Computed values

Compound & Space group & Case & Functional & Remark & Result \\
\hline
Fe3In2 & R-3m & (0001) surface & r2SCAN & - & surface energy 0.9 J/m² \\
YSc2N3 & P-3m1 & interstitial Cu & a hydrogen-like model (on r²SCAN's band mass) & a hydrogen-like estimate & defect's donor level, below the conduction-band bottom 0.00 eV; defect's deepest level, from the nearer band edge 0.00 eV \\
(101) Cr7C3 surface & Pnma, no. 62 & no spin & PBEsol & - & surface energy 3.3 J/m² \\
Na6PdSn2 & R-3m & - & r2SCAN & - & volume 27 Å³ per atom \\